gas-phase protolysis Cu(P(CH3)3)(acac) + HCOOH → Cu(P(CH3)3)(HCOO) + Hacac, Hacac: acetylacetone (enol), acac: acetylacetonate by ωB97X-D3(BJ) => ΔSr(T = 298 K, P = 1 bar) 21.4 J/(mol K), reaction zero-point energy change ΔE_ZPE 0.5 kJ mol⁻¹
gas-phase protolysis TiCpCl3 + HI → TiCl3I + CpH by ωB97X-D3(BJ) => ΔSr(T = 298 K, P = 1 bar) 20.0 J/(mol K), reaction zero-point energy change ΔE_ZPE 7.5 kJ mol⁻¹
homogeneous gas reaction RuCl2(CO)3 + SiF2 → Ru(SiClF2)Cl(CO)3 (bond insertion) by ωB97X-D3(BJ) => ΔSr(T = 298 K, P = 1 bar) -177.2 J/(mol K), reaction zero-point energy change ΔE_ZPE 7.6 kJ mol⁻¹
homogeneous gas reaction in which WH3Cl2 and BH3 swap ligands to yield WH4Cl and BH2Cl by ωB97X-D3(BJ) => ΔSr(T = 298 K, P = 1 bar) 18.4 J/(mol K), reaction zero-point energy change ΔE_ZPE -0.7 kJ mol⁻¹